Computed values

Task: estimate the RPBE result for near-interface oxygen vacancy in a-Hf0.5Zr0.5O2/a-SiO2 (5.4 Å into the amorphous SiO2 from interface 1, total charge 0, reaction: Si-Si + H2 → Si-H + H-Si) (remark: one path at one site in one model; the products have a lower arrangement; not checked against measurements).
Answer: energy of the final state relative to the neutral site alone and H2 in the gas 1.63 eV

Q: What does RPBE give for near-interface oxygen vacancy in a-ZrO2/a-Al2O3 (0.6 Å into the amorphous ZrO2 from interface 1, total charge 0, reaction: the O vacancy + H2 → 2 H on its cations) (remark: one path at one site in one model; the H2 is bound to the site; an end point may not be fully relaxed; not checked against measurements)?
A: The energy of the final state relative to the neutral site alone and H2 in the gas is -0.11 eV.